Calculated properties

HSE06 ΔSCF gives an As atom (bonded to 2 Ga at 2.52 Å and 2 In at 2.58 to 2.66 Å; 3.0 Å from the defect's centre; 6.8 Å into the In0.5Ga0.5As from the interface) at interstitial H (charge +1; 9.0 Å into the In0.5Ga0.5As from the interface) in a stack of Al2O3 on As-terminated In0.5Ga0.5As(001) (remark: atoms' shifts narrowly missed their lab check; one small model of the interface; the alloy is an ordered stand-in) an As 3d BE shift vs. the same atom without the defect of 0.35 eV.

r2SCAN + a Boltzmann size-effect model predicts that YCoGe2 (Cmcm) ((110) top surface, current along [001], single crystal with fully diffuse surfaces) (remark: not checked against measurements; its bulk resistivity comes from a calculation that missed its lab check) has a ρ(295 K) of a square wire, w = h = 5 nm of 26.2 μΩ·cm, a ρ(295 K) of a square wire, w = h = 10 nm of 20.3 μΩ·cm and a ρ(295 K) of a square wire, w = h = 20 nm of 17.1 μΩ·cm.